monoclinic TlGaSSe (space group C2/m, No. 12)
functional: r²SCAN
mean electron effective mass: 0.24 m_e

hexagonal YSH (space group P-6m2, No. 187), (11-20) biaxial strain, ε = +1.6%
functional: PET-OMat-S (machine-learned potential)
volume: 16 Å³/atom

ScGa4AlP6 (space group P3m1)
functional: PET-OMAD-S (machine-learned potential)
volume: 21 Å³/atom

MnAlH6 (space group R-3)
functional: r²SCAN
remark: doubtful: it relaxed to a cell whose proportions differ from the given one's by over 8%
bulk modulus: 21 GPa